Simulation summary

* Cu3VSe2S2 (Cmm2): PET-MAD-S 1.6 (machine-learned potential) Cu3VS4–Cu3VSe4 mixing energy (P-43m endmembers as reference) -3.069 meV per atom